Computed values

* CuInGa intermetallic (F-43m): DFT-r2SCAN permittivity at 633 nm (ε1) 2.3, permittivity at 633 nm (ε2) 40
* TaMo5 (Cmmm): DFT-r2SCAN permittivity at 633 nm (ε1) -0.88, permittivity at 633 nm (ε2) 29
* Sc5ZrRu4 (P4/mmm): DFT-r2SCAN permittivity at 633 nm (ε1) 3.4, permittivity at 633 nm (ε2) 13
* ZrRh intermetallic (Cmcm): DFT-r2SCAN permittivity at 633 nm (ε1) 1.2, permittivity at 633 nm (ε2) 23
* CGe3Tm5 (P6_3/mcm): DFT-r2SCAN permittivity at 633 nm (ε1) 6.5, permittivity at 633 nm (ε2) 12
* ZrAuSn2 (P4/mmm): DFT-r2SCAN permittivity at 633 nm (ε1) -2.8, permittivity at 633 nm (ε2) 23
* Mg4Au5Zn (P4/mmm): DFT-r2SCAN permittivity at 633 nm (ε1) -28, permittivity at 633 nm (ε2) 17
* CCoSi2WY2 (Cm): DFT-r2SCAN permittivity at 633 nm (ε1) 7.0, permittivity at 633 nm (ε2) 18
* La3Mg7Rh4 (C2/m): DFT-r2SCAN permittivity at 633 nm (ε1) -4.7, permittivity at 633 nm (ε2) 19
* tungsten molybdenum nickel boride WMo2NiB3 (Cmcm): DFT-r2SCAN permittivity at 633 nm (ε1) 3.3, permittivity at 633 nm (ε2) 28
* Li2Sm2Ge3 (Cmcm): DFT-r2SCAN permittivity at 633 nm (ε1) 11, permittivity at 633 nm (ε2) 18
* ScCoCu intermetallic (Imma): DFT-r2SCAN permittivity at 633 nm (ε1) -2.8, permittivity at 633 nm (ε2) 23
* yttrium tantalum carbide YTaC2 (Pnma): DFT-r2SCAN permittivity at 633 nm (ε1) 7.4, permittivity at 633 nm (ε2) 16
* Sc2IrGe (P21/m): DFT-r2SCAN permittivity at 633 nm (ε1) 5.1, permittivity at 633 nm (ε2) 18
* Ta3Pt (Pm-3n): DFT-r2SCAN permittivity at 633 nm (ε1) 1.6, permittivity at 633 nm (ε2) 36
* scandium zinc germanide Sc2Zn6Ge3 (P-62m): DFT-r2SCAN permittivity at 633 nm (ε1) 10, permittivity at 633 nm (ε2) 42